Computed values

Compound; Space group; Case; Theory; Remark; Substitutional energy [eV]
rhombohedral Al5PAsSb3; R3m, no. 160; substitutional Zn impurity at the Al site (Zn(Al)) (next to 3 P and 1 Sb), 1 in 20; r²SCAN; -; 0.69
RbKHgTe; F-43m; Sr substituting for K, 1 in 8; BLYP+D3; doubtful; -0.01
MoSi2-type Ti2Pd; I4/mmm; Pt substituting for Ti, 1 in 18; r²SCAN; -; -0.50
cubic BaZn3P3; Pm-3n, no. 223; substitutional Mg impurity at the Zn site (Mg(Zn)), 1 in 12; LDA; doubtful: it includes the strain energy of another functional's geometry; -0.23
tetragonal VWCr2; P4/mmm, no. 123; substitutional Ta impurity at the W site (Ta(W)), 1 in 8; PBEsol; -; 0.11
tetragonal BaScSi; P4/nmm, no. 129; substitutional Pb impurity at the Si site (Pb(Si)), 1 in 8; r²SCAN; -; -0.01
orthorhombic Ag2O3 (silver(III) oxide); Fdd2, no. 43; substitutional Cr impurity at the Ag site (Cr(Ag)), 1 in 12; PBEsol; doubtful: the cell isn't fully relaxed; -4.88
orthorhombic W3MoGeSi7; Imm2, no. 44; substitutional Zr impurity at the W site (Zr(W)) (next to 1 Ge and 9 Si), 1 in 9; r²SCAN; -; 0.37
orthorhombic Sr2Ag3AlSn4; C222, no. 21; substitutional Eu impurity at the Sr site (Eu(Sr)), 1 in 6; SOGGA; doubtful: it includes the strain energy of another functional's geometry; -0.04
hexagonal FeCo5; P-62m, no. 189; substitutional Cu impurity at the Fe site (Cu(Fe)), 1 in 6; BEEF-vdW; doubtful: it includes the strain energy of another functional's geometry; 0.16
Cu2HgSiS4; Pmn21; Mn substituting for Hg, 1 in 4; r2SCAN+rVV10; -; -1.75
thortveitite-type scandium disilicate; -; substitutional vanadium impurity at the Si site, 1 in 8; HSE06; -; 1.34
rhombohedral Ba2LaRuO6; R-3, no. 148; substitutional N impurity at the O site (N(O)), 1 in 18; PBEsol; not the ground state; 3.62
trigonal Sc3MnAl3Si2; P31m, no. 157; substitutional Sn impurity at the Si site (Sn(Si)), 1 in 6; r²SCAN; "not the ground state; doubtful: the cells may differ in a second way, such as a distortion that only some of them made, so their differences needn't come from the stated change"; 0.78
tetragonal TiPd2; I4/mmm, no. 139; substitutional Na impurity at the Ti site (Na(Ti)), 1 in 9; HSE06; -; 2.99
Zr3CoSi3; C2/m; Ta substituting for Zr (7-fold site), 1 in 18; r²SCAN; -; 1.14